Simulation summary

According to GGA-PBEsol, SnGeSi4 [I-4m2, no. 119] (+3% isotropic strain within the (001) plane) has a perpendicular strain ε⊥ along the (001) normal of -2.544 %.
At the GGA-PBEsol level, CaLi2GeO4 [I-42m, no. 121] (+1.5% isotropic strain within the (001) plane) shows a perpendicular strain ε⊥ along the (001) normal of -2.048 %.
At the GGA-PBEsol level, InBN2 [P-4m2, no. 115] (-3% isotropic strain within the (001) plane) shows a perpendicular strain ε⊥ along the (001) normal of 2.101 %.
At the GGA-PBEsol level, NiSi3P4 [I-42m, no. 121] (-4.5% isotropic strain within the (001) plane) shows a perpendicular strain ε⊥ along the (001) normal of 4.406 %.
According to GGA-PBEsol, ordered ZnS0.5Se0.5 [P-4m2, no. 115] (+1.5% isotropic strain within the (001) plane) has a perpendicular strain ε⊥ along the (001) normal of -1.836 %.
At the GGA-PBEsol level, D022-Ga3Ti (+0.5% isotropic strain within the (001) plane) shows a perpendicular strain ε⊥ along the (001) normal of -0.254 %.
According to GGA-PBEsol, ZrO2 [P42/nmc, no. 137] (+2% isotropic strain within the (001) plane) has a perpendicular strain ε⊥ along the (001) normal of -0.759 %.
At the GGA-PBEsol level, Ga3NP2 [I-4m2] (+0.75% biaxial strain in the (001) plane) (remark: doubtful) shows a perpendicular strain ε⊥ along the (001) normal of -0.684 %.
According to GGA-PBEsol, Zn2SeTe [P-4m2] (-1.2% biaxial strain in the (001) plane) has a perpendicular strain ε⊥ along the (001) normal of 1.411 %.
According to GGA-PBEsol, B2AsSb [P-4m2] (-2.25% biaxial strain in the (001) plane) has a perpendicular strain ε⊥ along the (001) normal of 1.290 %.
According to r²SCAN, Al2InNAs2 [I-4m2, no. 119] (+2% isotropic strain within the (001) plane) has a perpendicular strain ε⊥ along the (001) normal of -2.489 %.
According to r²SCAN, cooperite (PtS) (-3% isotropic strain within the (001) plane) has a perpendicular strain ε⊥ along the (001) normal of 2.488 %.
According to GGA-PBEsol, ordered Mg0.5Cd0.5S [P-4m2, no. 115] (+3% isotropic strain within the (001) plane) has a perpendicular strain ε⊥ along the (001) normal of -4.813 %.
According to GGA-PBEsol, zinc-blende ZnS [F-43m, no. 216] (+2.4% isotropic strain within the (001) plane) (remark: doubtful) has a perpendicular strain ε⊥ along the (001) normal of -3.010 %.
At the GGA-PBEsol level, AlB2N2P [I-4m2, no. 119] (+2.4% isotropic strain within the (001) plane) shows a perpendicular strain ε⊥ along the (001) normal of -1.673 %.
At the GGA-PBEsol level, MoSi2-type Ti2Pd [I4/mmm] (+1.5% biaxial strain in the (001) plane) shows a perpendicular strain ε⊥ along the (001) normal of -1.780 %.
According to GGA-PBEsol, CuAl2-type In2Ag (+0.5% isotropic strain within the (001) plane) has a perpendicular strain ε⊥ along the (001) normal of -0.373 %.
At the GGA-PBEsol level, L10 CuAu (+1% isotropic strain within the (001) plane) shows a perpendicular strain ε⊥ along the (001) normal of -1.574 %.
At the GGA-PBEsol level, AlGa2NAs2 [I-4m2, no. 119] (+1% isotropic strain within the (001) plane) shows a perpendicular strain ε⊥ along the (001) normal of -1.041 %.
According to GGA-PBEsol, rutile GeO2 [P42/mnm] (-2.4% biaxial strain in the (001) plane) has a perpendicular strain ε⊥ along the (001) normal of 1.667 %.
According to GGA-PBEsol, ScInN2 [P-4m2] (-2% biaxial strain in the (001) plane) has a perpendicular strain ε⊥ along the (001) normal of 2.829 %.
At the GGA-PBEsol level, Ni2YB2C [I4/mmm, no. 139] (-3% isotropic strain within the (001) plane) shows a perpendicular strain ε⊥ along the (001) normal of 2.747 %.